Computed values

| crystal | symmetry | theory | mean frequency of the polar vibrations [cm⁻¹] |
|---|---|---|---|
| NaBiFeTaO6 | R3 | derived from displacements and Berry phases for the dielectric response (r2SCAN+U) | 138 |
| Bi2FeTa3O12 | Pc | derived from displacements and Berry phases for the dielectric response (r2SCAN+U) | 93 |